compound & case & method & remark & pre-reaction adsorption energy (negative = favorable) [eV] & reaction energy ΔEr (product relative to isolated reactants) [eV] \\
\hline
slab of Si(110) whose top-layer atoms are each capped with one F & etch step (*Si)(*SiF)SiF2 + HF(g) → (*Si)SiF3 + *SiHF (HF breaking the Si-Si chain bond; once the site has reacted with 1 F2), computational cell spanning 1.25 nm² in the surface plane & rev-vdW-DF2//r2SCAN+rVV10 & not checked against measurements & -0.24 & -0.87 \\